Simulation summary

transition-state theory on PBEsol with r²SCAN+rVV10's prefactor predicts that a single indium atom on the (111) face of iridium (remark: the same calculation in r2SCAN+rVV10 missed its lab check on barriers; only a scale, as the barrier is under 3 kT) has a single-path hopping rate in the most favourable direction at 25 °C of 9.4e+10 s⁻¹, a single-path hopping rate in the most favourable direction at 100 °C of 1.6e+11 s⁻¹, a single-path hopping rate in the most favourable direction at 250 °C of 2.7e+11 s⁻¹ and a single-path hopping rate in the most favourable direction at 400 °C of 3.8e+11 s⁻¹. transition-state theory on HSE06//r²SCAN+rVV10 gives a single Sn adatom on 1L-MoTe₂ (remark: the same calculation in r2SCAN+rVV10 missed its lab check on barriers; functionals disagree on its spin; the prefactor is assumed, and may be tenfold off; only a scale, as the barrier is under 3 kT) a single-path hopping rate in the most favourable direction at 250 °C of 1.1e+12 s⁻¹ and a single-path hopping rate in the most favourable direction at 400 °C of 2.3e+12 s⁻¹. transition-state theory on PBEsol predicts that Au/Ti(0001) (single adatom, 1.5% biaxial tensile strain) (remark: not checked against measurements) has a single-path hopping rate in the most favourable direction at 25 °C of 2.2e+10 s⁻¹ and a single-path hopping rate in the most favourable direction at 100 °C of 5.1e+10 s⁻¹. transition-state theory on PBEsol gives a single Ga adatom on Pd(100) (remark: the same calculation in r2SCAN+rVV10 missed its lab check on barriers) a single-path hopping rate in the most favourable direction at 25 °C of 0.00028 s⁻¹, a single-path hopping rate in the most favourable direction at 100 °C of 0.53 s⁻¹, a single-path hopping rate in the most favourable direction at 250 °C of 2900 s⁻¹ and a single-path hopping rate in the most favourable direction at 400 °C of 340000 s⁻¹. transition-state theory on r²SCAN+rVV10 with PBEsol's prefactor gives a single nickel atom on the (0001) face of zirconium (remark: this method missed its lab check on barriers; the adatom is metastable, as it's lower once it enters or rearranges the surface; the slab's magnetism may be an artefact) a single-path hopping rate in the most favourable direction at 25 °C of 1.1e+09 s⁻¹, a single-path hopping rate in the most favourable direction at 100 °C of 5.6e+09 s⁻¹, a single-path hopping rate in the most favourable direction at 250 °C of 3.6e+10 s⁻¹ and a single-path hopping rate in the most favourable direction at 400 °C of 1e+11 s⁻¹. transition-state theory on r²SCAN+rVV10 predicts that an adsorbed Pb monomer on fully Cl-capped Si(111) (one Cl per topmost Si) (remark: this method missed its lab check on barriers; may depend on the cell and k-mesh) has a single-path hopping rate in the most favourable direction at 25 °C of 1.6e+07 s⁻¹, a single-path hopping rate in the most favourable direction at 100 °C of 1.8e+08 s⁻¹, a single-path hopping rate in the most favourable direction at 250 °C of 2.7e+09 s⁻¹ and a single-path hopping rate in the most favourable direction at 400 °C of 1.2e+10 s⁻¹. transition-state theory on PBEsol with r²SCAN+rVV10's prefactor gives a single indium atom on the (100) face of silver (remark: the same calculation in r2SCAN+rVV10 missed its lab check on barriers) a single-path hopping rate in the most favourable direction at 25 °C of 2.4e+06 s⁻¹, a single-path hopping rate in the most favourable direction at 100 °C of 3.8e+07 s⁻¹, a single-path hopping rate in the most favourable direction at 250 °C of 8.9e+08 s⁻¹ and a single-path hopping rate in the most favourable direction at 400 °C of 5.1e+09 s⁻¹. transition-state theory on r²SCAN+rVV10 predicts that an individual Ta atom on an uncovered ZrN(100) substrate (remark: this method missed its lab check on barriers; a lower route may have been missed; the program warned about an electronic state) has a single-path hopping rate in the most favourable direction at 25 °C of 3.9e-12 s⁻¹, a single-path hopping rate in the most favourable direction at 100 °C of 2.3e-07 s⁻¹, a single-path hopping rate in the most favourable direction at 250 °C of 0.063 s⁻¹ and a single-path hopping rate in the most favourable direction at 400 °C of 64 s⁻¹. transition-state theory on PBEsol with r²SCAN+rVV10's prefactor gives a single Co adatom on two layers of pseudomorphic Pd on Ru(0001) (remark: not checked against measurements; the added element's arrangement is assumed) a single-path hopping rate in the most favourable direction at 25 °C of 1.2e+10 s⁻¹ and a single-path hopping rate in the most favourable direction at 100 °C of 3.2e+10 s⁻¹. transition-state theory on r²SCAN+rVV10 gives Ti/Al(111) (single adatom, 1.5% biaxial tensile strain) (remark: not checked against measurements) a single-path hopping rate in the most favourable direction at 25 °C of 4.7e+09 s⁻¹, a single-path hopping rate in the most favourable direction at 100 °C of 1.7e+10 s⁻¹ and a single-path hopping rate in the most favourable direction at 250 °C of 7.7e+10 s⁻¹. transition-state theory on RPBE gives an individual tantalum atom adsorbed on the (111) surface of gold under an equibiaxial compressive strain of 1.5% (remark: not checked against measurements; a lower route may have been missed; a lower site may have been missed; the adatom is metastable, as it's lower once it enters or rearranges the surface; the prefactor is assumed, and may be tenfold off; only a scale, as the barrier is under 3 kT) a single-path hopping rate in the most favourable direction at 25 °C of 7.6e+11 s⁻¹, a single-path hopping rate in the most favourable direction at 100 °C of 1.5e+12 s⁻¹, a single-path hopping rate in the most favourable direction at 250 °C of 3.3e+12 s⁻¹ and a single-path hopping rate in the most favourable direction at 400 °C of 5.5e+12 s⁻¹. transition-state theory on RPBE with PBEsol's prefactor gives a single manganese atom on the (110) face of rhodium (remark: the same calculation in r2SCAN+rVV10 missed its lab check on barriers) a single-path hopping rate in the most favourable direction at 25 °C of 1.3e+07 s⁻¹, a single-path hopping rate in the most favourable direction at 100 °C of 1.5e+08 s⁻¹, a single-path hopping rate in the most favourable direction at 250 °C of 2.4e+09 s⁻¹ and a single-path hopping rate in the most favourable direction at 400 °C of 1.1e+10 s⁻¹. transition-state theory on r²SCAN+rVV10 predicts that an individual N atom on an uncovered TaC(100) substrate (remark: this method missed its lab check on barriers) has a single-path hopping rate in the most favourable direction at 25 °C of 9.7e-11 s⁻¹, a single-path hopping rate in the most favourable direction at 100 °C of 4.3e-06 s⁻¹, a single-path hopping rate in the most favourable direction at 250 °C of 0.90 s⁻¹ and a single-path hopping rate in the most favourable direction at 400 °C of 810 s⁻¹. transition-state theory on rev-vdW-DF2 gives a single In adatom on diamond(111) passivated by one H per top-layer C atom (remark: the same calculation in r2SCAN+rVV10 missed its lab check on barriers; a barrier under about 0.01 eV isn't resolved; the prefactor is assumed, and may be tenfold off; only a scale, as the barrier is under 3 kT) a single-path hopping rate in the most favourable direction at 25 °C of 5.5e+12 s⁻¹, a single-path hopping rate in the most favourable direction at 100 °C of 7.1e+12 s⁻¹, a single-path hopping rate in the most favourable direction at 250 °C of 1e+13 s⁻¹ and a single-path hopping rate in the most favourable direction at 400 °C of 1.3e+13 s⁻¹. transition-state theory on r²SCAN+rVV10 with RPBE's prefactor gives a single H adatom on Fe(100) (remark: this method missed its lab check on barriers) a single-path hopping rate in the most favourable direction at 25 °C of 2.1e+11 s⁻¹ and a single-path hopping rate in the most favourable direction at 100 °C of 4.7e+11 s⁻¹. transition-state theory on PBEsol with r²SCAN+rVV10's prefactor predicts that a single Ir adatom on 1L-WS₂ (remark: the same calculation in r2SCAN+rVV10 missed its lab check on barriers) has a single-path hopping rate in the most favourable direction at 25 °C of 1.2e-11 s⁻¹, a single-path hopping rate in the most favourable direction at 100 °C of 7.8e-07 s⁻¹, a single-path hopping rate in the most favourable direction at 250 °C of 0.24 s⁻¹ and a single-path hopping rate in the most favourable direction at 400 °C of 260 s⁻¹. transition-state theory on PBEsol with r²SCAN+rVV10's prefactor predicts that an individual Mg atom on an uncovered InP(110) substrate (remark: the same calculation in r2SCAN+rVV10 missed its lab check on barriers; the adatom is metastable, as it's lower once it enters or rearranges the surface; the prefactor is assumed, and may be tenfold off) has a single-path hopping rate in the most favourable direction at 25 °C of 7.0 s⁻¹, a single-path hopping rate in the most favourable direction at 100 °C of 1800 s⁻¹, a single-path hopping rate in the most favourable direction at 250 °C of 1e+06 s⁻¹ and a single-path hopping rate in the most favourable direction at 400 °C of 3.3e+07 s⁻¹. transition-state theory on PBEsol with r²SCAN+rVV10's prefactor gives a single Pd adatom on monolayer WSe2 (remark: the same calculation in r2SCAN+rVV10 missed its lab check on barriers) a single-path hopping rate in the most favourable direction at 25 °C of 310000 s⁻¹, a single-path hopping rate in the most favourable direction at 100 °C of 8.7e+06 s⁻¹, a single-path hopping rate in the most favourable direction at 250 °C of 3.8e+08 s⁻¹ and a single-path hopping rate in the most favourable direction at 400 °C of 3.1e+09 s⁻¹. transition-state theory on RPBE with r²SCAN+rVV10's prefactor predicts that a single tin atom on the (110) face of tungsten (remark: the same calculation in r2SCAN+rVV10 missed its lab check on barriers) has a single-path hopping rate in the most favourable direction at 25 °C of 440000 s⁻¹, a single-path hopping rate in the most favourable direction at 100 °C of 9.7e+06 s⁻¹, a single-path hopping rate in the most favourable direction at 250 °C of 3.3e+08 s⁻¹ and a single-path hopping rate in the most favourable direction at 400 °C of 2.3e+09 s⁻¹. transition-state theory on r²SCAN+rVV10 gives a single cobalt adatom on Ta(110) whose surface layer is a quarter Cu (remark: not checked against measurements; the adatom is metastable, as it's lower once it enters or rearranges the surface; functionals disagree on its spin; the added element's arrangement is assumed) a single-path hopping rate in the most favourable direction at 25 °C of 0.071 s⁻¹, a single-path hopping rate in the most favourable direction at 100 °C of 43 s⁻¹, a single-path hopping rate in the most favourable direction at 250 °C of 65000 s⁻¹ and a single-path hopping rate in the most favourable direction at 400 °C of 3.7e+06 s⁻¹. transition-state theory on r²SCAN+rVV10 gives a single osmium atom on the (0001) face of zinc (remark: this method missed its lab check on barriers; the adatom is partly embedded, or the surface buckles under it; the prefactor is assumed, and may be tenfold off) a single-path hopping rate in the most favourable direction at 25 °C of 9.2e-07 s⁻¹, a single-path hopping rate in the most favourable direction at 100 °C of 0.0070 s⁻¹, a single-path hopping rate in the most favourable direction at 250 °C of 200 s⁻¹ and a single-path hopping rate in the most favourable direction at 400 °C of 64000 s⁻¹. transition-state theory on RPBE with r²SCAN+rVV10's prefactor predicts that an isolated Sb adatom on TiN(111) with O adsorbed at full coverage on the would-be N sites of the next layer (remark: the same calculation in r2SCAN+rVV10 missed its lab check on barriers; an idealized termination) has a single-path hopping rate in the most favourable direction at 25 °C of 1.5e+08 s⁻¹, a single-path hopping rate in the most favourable direction at 100 °C of 1e+09 s⁻¹, a single-path hopping rate in the most favourable direction at 250 °C of 9e+09 s⁻¹ and a single-path hopping rate in the most favourable direction at 400 °C of 3e+10 s⁻¹. transition-state theory on PBEsol gives Mn/Pt(111) (single adatom, 3% biaxial tensile strain) (remark: not checked against measurements) a single-path hopping rate in the most favourable direction at 25 °C of 5e+09 s⁻¹, a single-path hopping rate in the most favourable direction at 100 °C of 1.8e+10 s⁻¹ and a single-path hopping rate in the most favourable direction at 250 °C of 7.7e+10 s⁻¹. transition-state theory on r²SCAN+rVV10 gives a single W adatom on bare CoSi2(111), ending in a Si-Co-Si trilayer (remark: this method missed its lab check on barriers) a single-path hopping rate in the most favourable direction at 25 °C of 2.6e-38 s⁻¹, a single-path hopping rate in the most favourable direction at 100 °C of 3.5e-28 s⁻¹, a single-path hopping rate in the most favourable direction at 250 °C of 1.2e-16 s⁻¹ and a single-path hopping rate in the most favourable direction at 400 °C of 2.9e-10 s⁻¹.